DFT results

PBEsol+DMFT predicts that the ZrNbO$_4$(110) surface (I4$_1$md, #109) (4.8 Å thick film) has a largest lasting moment of a d shell in the paramagnet of 0.565 μB, a largest instantaneous moment of a d shell of 1.474 μB and a mass enhancement of the quasiparticles of 2.357. rev-vdW-DF2 gives a sheet of WMo2SSe5 (Cm) (1 layer) a formation energy of -0.6 eV per atom. LDA gives neutral Sc on the Zr site (Sc$_{\mathrm{Zr}}$) in Sc$_4$ZrCu (P4/mmm, #123) (supercell of 24 atoms) a density of states within about 0.4 eV of the Fermi level of 1.433 states/eV per atom. LDA predicts that Au$_3$Cu$_2$ (I4/mmm, #139) (remark: doubtful) has a density of states within about 0.4 eV of the Fermi level of 0.245 states/eV per atom. HSE06 gives Zr replacing Ti (Zr$_{\mathrm{Ti}}$) (3-fold site) in Ti$_8$SiC$_3$ (R-3m, #166) (1-in-16 replacement) a density of states within about 0.4 eV of the Fermi level of 0.422 states/eV per atom. PBEsol predicts that the LaGa$_4$Al(110) surface (Cmcm, #63) (12.9 Å thick film) has a work function of 3.4 eV. LDA gives Ga replacing Zn (Ga$_{\mathrm{Zn}}$) in ZnInAsSe (R3m, #160) (1-in-7 replacement) a substitution energy of 0.9 eV. HSE06 gives the Ag$_2$CdSiTe$_4$(100) surface (I-42m, #121) (9.4 Å thick film) an ionization energy of 5.6 eV. M08-HX predicts that Na5AgAs2S8 (Pm) has a calculated band gap of 5.2 eV. r2SCAN predicts that the AuAlS$_2$(001) surface (C2/c, #15) (5.8 Å thick film) has an ionization energy of 6.1 eV. PET-OMat-S (machine-learned potential) gives Sn$_3$Ge$_3$SeS$_3$Te$_2$ (Cm, #8) a volume of 27 Å³ per atom. HSE06 gives the HgZn$_2$Se$_3$(010) surface (Cc, #9) (18.5 Å thick film) a surface energy of 0.3 J/m².